Computed values

Crystal; Symmetry; Method; Result
rhombohedral ordered Rh₂As₀.₈P₀.₂; R3̄m; r2SCAN meta-GGA; "imaginary part of the dielectric constant due to interband transitions at 3 eV 10; imaginary part of the dielectric constant due to interband transitions at 5 eV 11"
RhZnIn; Cmcm; r2SCAN meta-GGA; "imaginary part of the dielectric constant due to interband transitions at 0.5 eV 34; imaginary part of the dielectric constant due to interband transitions at 0.75 eV 27; imaginary part of the dielectric constant due to interband transitions at 1 eV 31; imaginary part of the dielectric constant due to interband transitions at 1.25 eV 18; imaginary part of the dielectric constant due to interband transitions at 1.5 eV 14; imaginary part of the dielectric constant due to interband transitions at 2 eV 9.1"
monoclinic Sr₂RhGe₂; C2/m; r2SCAN meta-GGA; "imaginary part of the dielectric constant due to interband transitions at 0.5 eV 20; imaginary part of the dielectric constant due to interband transitions at 0.75 eV 17; imaginary part of the dielectric constant due to interband transitions at 1 eV 20; imaginary part of the dielectric constant due to interband transitions at 1.25 eV 18; imaginary part of the dielectric constant due to interband transitions at 1.5 eV 16; imaginary part of the dielectric constant due to interband transitions at 2 eV 14"
Sb4Te2S; R-3m; r²SCAN+rVV10; "imaginary part of the dielectric constant due to interband transitions at 3 eV 24; imaginary part of the dielectric constant due to interband transitions at 5 eV 4.4"